{"formula": "am-InGaZnO4", "case": "O atom (bonded to 1 In and 3 Zn; 3.63 Å from the defect) at interstitial H (charge +1; as a hydroxyl; nearest metals Ga at 2.4 Å, Ga at 2.5 Å, In at 2.5 Å, In at 2.6 Å and Zn at 3.3 Å)", "xc": "r²SCAN", "remark": "not checked against measurements; a learned potential made the glass; without the cell's charged background, about 0.2 eV higher per unit of positive charge; with the core hole its sign may differ", "initial-state chemical shift of the O 1s binding energy from its mean in the defect-free film [eV]": -0.01, "O 1s binding energy shift in the initial-state approximation, relative to the same atom without the defect [eV]": 0.08}
{"formula": "a-SiO2 with 2.1 OSiMe3/nm² and 2.1 OH/nm²", "case": "etch step (*O)3Si(OH) + HCl(g) → (*O)2SiCl(OH) + *OH (HCl breaking the Si-O back bond), at the Si that starts bonded to O at 1.61, O at 1.61, O at 1.62 and O at 1.65 Å, whose 1.65 Å bond breaks, 1.45 nm² cell", "xc": "transition-state theory on RPBE//r2SCAN+rVV10", "remark": "r2SCAN+rVV10 missed its lab check on barriers; one patch of a glass that a learned potential made; one site of one small amorphous model; the reference surface relaxed to a lower form", "log10 of the reaction rate per free site in s⁻¹ from the gas phase at 1 Torr and 25 °C": -39.1, "log10 of the reaction rate per free site in s⁻¹ from the gas phase at 1 Torr and 250 °C": -21.4, "log10 of the reaction rate per free site in s⁻¹ from the gas phase at 1 Torr and 600 °C": -11.9}